{"formula": "4H-SiC", "case": "vacancy on the C sublattice complexed with vanadium substituting for Si, on the hexagonal site of C and the hexagonal site of Si, net spin 0 μB at charge -1 and 1 μB at charge -2, in a metastable form at charge -2", "xc": "HISS", "remark": "such values missed their lab check", "PL FWHM (0 K, hole capture, initial charge -2) [eV]": 0.37}
{"formula": "bare NiAl(110)", "case": "ordered monolayer of the phosphonic acid C2H7O3P (R-PO(OH)2 → RPO3H* + ½ H2, R = ethyl), 4.33 molecules per nm², 1 per cell", "xc": "optB88-vdW on rev-vdW-DF2 geometries", "remark": "this kind of calculation missed its lab check; such changes were mostly too negative; noisy by about 0.05 eV", "coating-induced work function change [eV]": -1.94}
{"formula": "hydroxylated α-Al2O3(0001), with 15.3 bridging OH per nm²", "case": "band of the antisymmetric C-H stretch of CH3 bonded to Si (the higher in wavenumber of 2 such; 2 modes per cell) at the reacting site after the step O-H* + O-SiMe2(NMe2)* → (O)2SiMe2* + HNMe2 (earlier: SiMe2(NMe2)2 binds at O-H and loses NMe2 as HNMe2), 1.4 nm² cell", "xc": "PBEsol", "remark": "the product may have lower forms", "bond length averaged over the stretching bonds [Å]": 1.099}
{"formula": "hexagonal Ru", "sg": "P6_3/mmc", "case": "random substitution of ruthenium by nickel, 12.0 per 100 lattice sites", "xc": "PBEsol", "minimum Ni–Ni nearest-neighbor distance [Å]": 2.56, "smallest separation between any nickel atom and its nearest ruthenium neighbour [Å]": 2.55, "minimum Ru–Ru nearest-neighbor distance [Å]": 2.56}